{"formula": "Ti2TaSi3", "sg": "P2/m", "xc": "optB88-vdW", "cell volume per atom [Å³/atom]": 15}
{"formula": "PtPdCu2", "sg": "Fm-3m", "xc": "EAM (force field)", "cell volume per atom [Å³/atom]": 13}
{"formula": "Bi3SbSe6", "sg": "R3m", "xc": "vdW-DF3-opt2", "cell volume per atom [Å³/atom]": 28}
{"formula": "W4NiGaC2", "sg": "P-6m2", "xc": "GGA-PBEsol", "cell volume per atom [Å³/atom]": 13}